DFT results

platinum (Pt) / DFT (LDA) / compression modulus 307 GPa [observed: bulk modulus 278.3 GPa (fcc)]
Mg2CdZn3Se6 (P3m1) / MACE-MPA-0 (machine-learned potential) / compression modulus 49 GPa
ordered Hf0.5Zr0.5N (No. 123), with the lattice vectors of HfTiN2 / DFT (r2SCAN) / near-Fermi-level density of states (DOS, window half-width ≈ 0.2 eV) 0.274 states/eV per atom / ⟨vF⟩ 11.09 10⁵ m/s
In3Ga2AlN6 (No. 156) / GFN1-xTB (tight binding) (remark: without LO-TO splitting) / highest phonon wavenumber at q = 0 (without LO–TO splitting) 501 cm-1
ordered Ga0.75Al0.25N (No. 8) / DFT (PBEsol) / volume 11 Å³/atom
ScIn2N3 (No. 36), +0.5% strain applied along the [001] axis / DFT (PBE) / computed lowest direct band-gap energy E_dir 1.669 eV
PdSeS (No. 29) / DFT (PBE) (remark: doubtful: it includes the strain energy of another functional's geometry) / E_form -0.2 eV/atom
B2 CoGa / DFT (PBE) / near-Fermi-level density of states (DOS, window half-width ≈ 0.2 eV) 0.635 states/eV per atom / ⟨vF⟩ 2.693 10⁵ m/s
CoNi2Si6 (No. 164), (0001) plane strained biaxially by -1.5% / DFT (PBEsol) / near-Fermi-level density of states (DOS, window half-width ≈ 0.2 eV) 0.147 states/eV per atom / energy relative to the unstrained structure 6.655 meV atom⁻¹ / mean in-plane stress σ∥ (positive = tensile) -6.124 GPa
ordered SnSe1.5S0.5, free-standing 2D crystal / hybrid DFT (HSE06) / computed lowest direct band-gap energy E_dir 1.479 eV
Mn3Co3Sn2 (No. 115), (001) plane strained biaxially by -2.4% / rSCAN / near-Fermi-level density of states (DOS, window half-width ≈ 0.2 eV) 0.557 states/eV per atom / spin polarization near EF -19.38 % / maximum site-projected spin moment 3.400 μ_B
ordered Ta0.5Nb0.5Ru (No. 123), (100) plane strained biaxially by +1.5% / DFT (PBE) / near-Fermi-level density of states (DOS, window half-width ≈ 0.2 eV) 0.860 states/eV per atom
ScInGa2O6 (No. 146), ordered, space group R3, 50% unlike pairs / MACE-MPA-0 (machine-learned potential) / Hill shear modulus 69.31 GPa / VRH-averaged elastic modulus E 184.0 GPa / stiffness matrix element C11 292.1 GPa / stiffness matrix element C12 151.3 GPa / stiffness matrix element C13 111.8 GPa / stiffness matrix element C33 269.2 GPa
ordered Ge0.5Sn0.5O2 (No. 187) / LAK / computed lowest direct band-gap energy E_dir 2.912 eV
ordered Zr0.5Ti0.5O2 (No. 14) / DFT (r2SCAN) / harmonic average of the effective mass of holes over crystal directions 2.550 m_0
zinc-blende cadmium oxide / DFT (r2SCAN) / Debye temperature derived from elastic moduli 206.8 K [observed: CdO (cubic, Fm-3m): Debye temperature 415 K]